First-principles data

[r²SCAN] K2SmMoO4(PO4) in Ibca, No. 73, calculated at 300 K: frequency below which heat is carried (50%) = 118 cm-1
[r2SCAN with HSE06 band edges] Ba4Ti3O10 in Fmm2, interstitial O: emission width at 300 K (electron capture at charge -1) = 0.67 eV
[GW (G₀W₀@r2SCAN)] BaCu2Te2 in Pnma, No. 62: calculated band gap = 1.39 eV
[r2SCAN+rVV10 with HSE06 band edges] 1L-Bi2Se3/Cu (100) (remark: the sheet didn't stay whole; this method failed a lab check: a barrier's change between two contacts, against spectra): electron barrier = -0.793 eV
[r2SCAN+U] EuAuP in P63/mmc: Curie temperature = 24 K, mean field temperature = 26 K, Curie Weiss temperature = 26 K, magnon bandwidth = 3.1 meV
[r2SCAN+U] V3O7 in P21, No. 4: other spins edge below the valence band top = 1.36 eV, other spins edge above the conduction band bottom = 0.31 eV
[r2SCAN with HSE06 band edges] BaW2TeO9 in P21, Te on Ba's site, in the growth that favours it most (remark: further charges may be stable): formation energy with Fermi level at valence band top (charge +4) = -5.33 eV, formation energy with Fermi level at valence band top (charge +3) = -3.70 eV, formation energy with Fermi level at valence band top (charge +2) = -3.77 eV, formation energy with Fermi level at valence band top (charge +1) = -0.76 eV, formation energy with Fermi level at valence band top (charge 0) = 2.08 eV
[HSE06 + SOC] PtGeS3 in C2/m: undoped carriers of each sign (900 K) = 2.3e+14 per cm³
[r2SCAN + SOC] La2NiRh4P3 in P-4m2: magnetic anisotropy constant = -0.081 MJ/m³, magnetic anisotropy energy = -0.086 meV per magnetic atom
[r²SCAN] Y4RuIr in P21/c, No. 14: field gradient Vzz (Ir) = -16.0 ×10²¹ V/m², field gradient's asymmetry (Ir) = 0.14
[DD-RSH-CAM] BaPdS2 in Cmcm, No. 63, S self-interstitial (S_i): transition level above valence band (+2/0) = 0.59 eV, transition level below conduction band (+2/0) = 1.36 eV
[r2SCAN+rVV10] Mn2AuBr8 in C2/m, 197Au Mössbauer spectrum: quadrupole splitting (Au) = 0.43 mm/s, field gradient Vzz (Au) = 4.06 ×10²¹ V/m², field gradient's asymmetry (Au) = 0.10
[HSE] Y3Cu3Sb4 in I-43d, No. 220, O substituting for Sb (OSb): transition level above valence band (+1/0) = 0.38 eV, transition level below conduction band (+1/0) = 0.25 eV, transition level above valence band (0/-1) = 0.49 eV, transition level below conduction band (0/-1) = 0.14 eV
[r²SCAN] Y3Mg2Ir2PtZn in Amm2, No. 38, Mössbauer signal from 193Ir nuclei: quadrupole splitting (Ir) = 2.87 mm/s, field gradient Vzz (Ir) = 17.9 ×10²¹ V/m², field gradient's asymmetry (Ir) = 0.50
[r2SCAN + SOC] Bi2Sb2Te3Se3 in R3m, No. 160 (remark: The undoped crystal's own electrons and holes change the coefficient by 10 μV/K or more up to 10¹⁹ per cm³ at 300 K, up to 10²⁰ at 600 K and up to 10²⁰ at 900 K, and the second set's often at heavier doping and lower temperature too. Those values hang on the gap, and on giving electrons and holes the same relaxation time. r2SCAN usually makes a gap too narrow. HSE06 gives these bands a gap of 0.06 eV): undoped conductivity over relaxation time (a, 300 K) = 0.25 ×10¹⁸ per Ω m s, undoped conductivity over relaxation time (a, 600 K) = 1.9 ×10¹⁸ per Ω m s, undoped conductivity over relaxation time (a, 900 K) = 4.3 ×10¹⁸ per Ω m s, undoped conductivity over relaxation time (c, 300 K) = 0.10 ×10¹⁸ per Ω m s, undoped conductivity over relaxation time (c, 600 K) = 0.67 ×10¹⁸ per Ω m s, undoped conductivity over relaxation time (c, 900 K) = 1.3 ×10¹⁸ per Ω m s
[HSE06 + SOC] BaBiO2I in Cmcm, No. 63, p-type carriers: Seebeck coefficient at 300 K (doping 1e+18 per cm³) = 655 μV/K, Seebeck coefficient at 300 K (doping 1e+19 per cm³) = 456 μV/K, Seebeck coefficient at 300 K (doping 1e+20 per cm³) = 260 μV/K, Seebeck coefficient at 300 K (doping 1e+21 per cm³) = 85 μV/K